crystal & space group & system & functional & remark & result \\
\hline
Hg & P6/mmm & r2SCAN structure & r2SCAN + Boltzmann transport with a constant mean free path & not checked against measurements; the lattice has imaginary phonons at 295 K in one or more functionals & orbital contribution to the transverse MR ratio (3-axis avg., B·λ = 100 T·nm) 1.0 %; orbital contribution to the transverse MR ratio (3-axis avg., B·λ = 1000 T·nm) 44 %; orbital Δρ_∥/ρ_0 averaged over three axes at Bℓ = 100 T·nm 0.17 %; orbital Δρ_∥/ρ_0 averaged over three axes at Bℓ = 1000 T·nm 5.1 % \\
aqueous-phase ligand substitution step [Cu(C2H8N2)(H2O)3]²⁺ + C2H8N2 ⇄ [Cu(C2H8N2)2(H2O)2]²⁺ + H2O & - & ligand, in any protonation state: ethylenediamine & LC-ωPBE-D3(BJ)/SMD//B3LYP-D4 with no outer waters & the same calculation in ωB97M-V/SMD missed its lab check; the method's mean absolute error on like measurements is 8.8 log units & log₁₀ K_bind (25 °C) 17.3 \\
Al in place of one Rh atom 1.2 Å below the Rh(110) surface & - & - & BEEF-vdW on rescaled rev-vdW-DF2 geometries & the same calculation in rev-vdW-DF2 missed its lab check on pure metals & Al_Rh defect formation energy with chemical potentials from solid Al and solid Rh -2.12 eV \\
Cl interstitial in amorphous In-Ga-Zn-O (In:Ga:Zn = 2:1:2) & - & at a site where it rests at charge -1 as a chloride ion, with Cl bonded to Zn at 2.42 Å, In at 2.62 Å, In at 2.72 Å, Zn at 2.84 Å, Fermi level at the conduction band minimum, against ½Cl2 & r2SCAN & a learned potential made the glass; not checked against measurements; one site in one model & defect formation energy, q = -1 -1.00 eV \\
pair of neutral Tc and Lu atoms in vacuum & - & for the lowest-energy unrestricted determinant found & scalar-relativistic r2SCAN & - & N_α − N_β at R = 0.9 Å 0.00; N_α − N_β at R = 1 Å 0.00; N_α − N_β at R = 1.1 Å 0.00; N_α − N_β at R = 1.2 Å 0.00; N_α − N_β at R = 1.3 Å 0.00; N_α − N_β at R = 1.4 Å 0.00 \\
freestanding (111)-oriented film of cubic HfO2 (P-43m, 5 cation layers thick) & - & with 4 adsorbed H2O per face in a 44 Å² surface unit cell & r2SCAN+rVV10 & not checked against measurements; the film left that phase as it relaxed, and what it became depends on the search; some molecules are loosely bound and turn easily; sensitive to the arrangement of H & average bond distance in metal layer 1 counting from the face with the higher vacuum energy 2.104 angstrom; average bond distance in metal layer 2 counting from the face with the higher vacuum energy 2.098 angstrom; average bond distance in metal layer 3 counting from the face with the higher vacuum energy 2.102 angstrom; average bond distance in metal layer 4 counting from the face with the higher vacuum energy 2.103 angstrom; average bond distance in metal layer 5 counting from the face with the higher vacuum energy 2.111 angstrom \\
freestanding (100)-oriented tetragonal ZrO2 (P42/nmc) thin film with a thickness of 8 cation layers & - & top and bottom surfaces each with 1 O swapped for as many NH per 37 Å², Miller indices of the 3.6 × 3.6 × 5.2 Å cell & r2SCAN+rVV10 & not checked against measurements; it may have no barrier to the lower form; sensitive to the arrangement of H; only metastable; the k-mesh can miss a band edge & ionisation energy (mean of both faces) 5.93 eV; electron affinity χ (two-surface average) 2.05 eV; calculated electronic band gap (counting any surface states) 3.88 eV \\
3C-SiC crystal (F-43m) with 1.8×10²¹ tellurium atoms per cubic centimeter incorporated on 3.7% of its silicon sites & - & non-SOC calculation, ordered array of charge-neutral dopants, undoped r2SCAN cell parameters, dopant point group -43m & r2SCAN & not checked against measurements; another form is close in energy, and other methods may prefer it; the Fermi level is uncertain & E_F − E_C 1.019 eV \\
gas-phase reaction Ti(iPr)(NMe2)3 → Ti(NMe2)3 + iPr & - & - & a collision-limit estimate on ωB97M-V//PBE0-D3(BJ) & not checked against measurements; unsure, as CCSD(T) disagrees & upper bound on log10(k∞/s⁻¹) at 200 °C -4.8; upper bound on log10(k∞/s⁻¹) at 300 °C -0.6; upper bound on log10(k∞/s⁻¹) at 400 °C 2.4 \\
the gas-phase dissociative electron attachment e⁻ + CF3OCF=CF2 → CF2OCFCF2⁻ + F & - & parent molecule: perfluoro(methyl vinyl ether) & r2SCAN-D4//ωB97X-D3(BJ) & not checked against measurements & minimum energy thermochemically required for the reaction at 0 K 3.34 eV \\
glassy InGaZnO4 & - & O atom (bonded to 1 In, 1 Ga and 2 Zn; 2.91 Å from the defect) at an O vacancy holding one H (charge -1; as H on metal; the missing O was bonded to 1 In and 3 Zn; nearest metals In at 1.4 Å, Zn at 2.2 Å, Zn at 2.4 Å, Zn at 3.0 Å and In at 3.2 Å) & LAK on r2SCAN geometries & such values missed their lab check; a learned potential made the glass; metals trap two of the electrons, and in HSE06 such forms are almost never as stable as charge +1; includes a lasting rearrangement of the glass & ¹⁷O C_Q 2.91 MHz \\
α-quartz silica & - & C-on-O substitution neighboring a N-on-O substitution, charge 0, spin 1/2, about C1 symmetry, nucleus: Si with 3 O at 1.62 to 1.64 Å and 1 C at 1.87 Å, 1.87 Å from the atom with the most spin & PBEsol on HSE06 geometries & the isotropic part lacks core polarization & ²⁹Si isotropic hyperfine coupling constant 22.4 MHz; axial spin-dipolar term b of the ²⁹Si A-tensor (A∥ = a_iso + 2b) -3.28 MHz \\
the gas-phase dissociation SnH(OMe) → SnH + OCH3 & - & - & PBE0-D3(BJ)//ωB97X-D3(BJ) & not checked against measurements & dissociation energy at 0 K 3.10 eV \\
single Ir adatom on a pseudomorphic two-layer Rh film on Ir(111) & - & - & transition-state theory on RPBE with PBEsol's prefactor & not checked against measurements; functionals disagree on its spin; the added element's arrangement is assumed & single-path hopping rate in the most favourable direction at 25 °C 1.4e+07 s⁻¹; single-path hopping rate in the most favourable direction at 100 °C 1.6e+08 s⁻¹; single-path hopping rate in the most favourable direction at 250 °C 2.5e+09 s⁻¹; single-path hopping rate in the most favourable direction at 400 °C 1.2e+10 s⁻¹ \\
gaseous Mo(CO)4(NH3) & - & name: amminetetracarbonylmolybdenum & ωB97M-V//ωB97X-D3(BJ) & not checked against measurements & vertical ionisation energy (VIE) 7.38 eV; EA (vertical) 0.79 eV; AEA 0.95 eV; vertical electron detachment energy of the anion 1.26 eV \\
NiSi2/AlN/NiSi2 stack in short circuit ((0001)-oriented wurtzite film, Ni-terminated (001) electrodes) & - & abrupt single-domain model, 8 cation planes across the film, NiSi2 (Fm-3m fluorite) lattice-matched to the film by strain & r2SCAN+rVV10 & not checked against measurements; an electrode reconstructed & polarisation perpendicular to the film for its central atomic structure at E = 0, relative to the h-BN-like layered phase 133.1 μC cm⁻²; mid-film electric displacement 131.4 μC cm⁻²; perpendicular strain ε_⊥ at the centre of the film, measured from bulk with the same in-plane lattice -0.1 % \\
molybdenum phosphide (MoP) & P-6m2 & dissolved Co, Δμ_i ≤ 0 and vacancy E_f ≥ 0 as the only bounds on the rich limits, no limits from other compounds & PBEsol on r2SCAN geometries & not checked against measurements & equilibrium interstitial diffusion activation energy Q in the Mo-rich limit, measured from its lowest-energy site 2.63 eV; equilibrium interstitial diffusion activation energy Q in the P-rich limit, measured from its lowest-energy site 4.16 eV \\
B19 MoRh & - & - & PBEsol & not checked against measurements; the lattice has imaginary phonons at 295 K in one or more functionals & specific Sharvin conductance, (001) plane 0.958 ×10¹⁵ S/m²; specific Sharvin conductance, (100) plane 1.10 ×10¹⁵ S/m²; specific Sharvin conductance, (010) plane 1.27 ×10¹⁵ S/m²; specific Sharvin conductance, (110) plane 1.30 ×10¹⁵ S/m²; specific Sharvin conductance, (101) plane 1.11 ×10¹⁵ S/m²; specific Sharvin conductance, (011) plane 1.23 ×10¹⁵ S/m² \\
amorphous In-Zn oxide (In:Zn = 1:2) & - & In atom (bonded to 6 O; 3.12 Å from the defect) at interstitial H (charge +1; as a hydroxyl; nearest metals Zn at 2.4 Å, Zn at 2.6 Å, Zn at 2.6 Å, Zn at 2.6 Å and Zn at 2.7 Å) & r2SCAN & not checked against measurements; a learned potential made the glass; the structure isn't a minimum in HSE06; without the cell's charged background, about 0.2 eV higher per unit of positive charge; with the core hole its sign may differ & initial-state In 1s binding energy relative to the average for indium in the defect-free film 0.34 eV; In 1s binding energy shift without final-state effects, relative to the same atom in the absence of the defect 0.07 eV \\
splitting of surface-bound (CH3)3CN into adsorbed CH3C(CH2)(CH3)N and one hydrogen adatom on the silicon-terminated (112) face of tetragonal MoSi2 precovered with 7.3 nitrogen atoms per square nanometer & - & surface cell area 1.24 nm² & harmonic transition-state theory on r2SCAN+rVV10//rev-vdW-DF2 & the same calculation in rev-vdW-DF2 missed its lab check on clean surfaces' barriers; the surface itself rearranges; the layer rearranges into a higher form than its reference, and a lower one may exist; the layer has a lower arrangement that the search missed; may include a further rebuilding of the surface; may be too fast, as any rise to the separated fragments isn't counted & log10(k_rev/s⁻¹) at 300 °C, per site at unit coverages -7.7 \\
a-Si2N2O with NH2, OH and NH surface densities of 1.7, 3.4 and 3.4 nm⁻² & - & band of the symmetric N-H stretch of NH2 bonded to Si (2 modes per cell), cell area 1.2 nm² & r2SCAN+rVV10 & one small patch, and a learned potential made the glass & mean bond length ⟨r⟩ of the stretching bonds 1.011 angstrom; Cartesian force constant of the bonded pair projected onto the bond axis 42.2 eV/Å² \\
amorphous In-Ga-Zn-O (In:Ga:Zn = 3:1:1) & - & Ga atom (with a share of the trapped electrons; neighbours O at 1.78, 1.92 and 2.02 Å; nearest metal Ga at 2.34 Å; 3.4 Å from the defect) at interstitial H (charge -1; as a hydroxyl; nearest metals Ga at 2.5 Å, In at 2.7 Å, In at 3.0 Å, In at 3.0 Å and In at 3.3 Å) & HSE06 ΔSCF on r2SCAN geometries & not checked against measurements; a learned potential made the glass; it may ionize in a larger cell; metals trap two of the electrons, and in HSE06 such forms are almost never as stable as charge +1; includes a lasting rearrangement of the glass; without the cell's charged background, about 0.2 eV higher per unit of positive charge & E_B(Ga 2p) − ⟨E_B(Ga 2p, defect-free film)⟩ -0.98 eV \\
single Sn atom on S-deficient freestanding monolayer 1T-SnS2, with a closest pair of S atoms removed from the top and bottom surfaces & - & adatom binding site, substrate supercell of 46 atoms & r2SCAN+rVV10 & - & highest occupied level relative to vacuum on the atom side -5.75 eV; lowest unoccupied eigenvalue aligned to the electrostatic vacuum potential on the atom's side -4.73 eV \\
Ni(111): cyclo[C(CH2CH3)CH2CH2CH2CH]* → cyclo[C(CH2CH3)CH2CH2CHCH]* + H* & - & - & r2SCAN+rVV10//rev-vdW-DF2 & the same calculation in rev-vdW-DF2 missed its lab check & activation energy from the adsorbed reactant 0.40 eV; E_TS relative to the gas-phase reactant -0.93 eV \\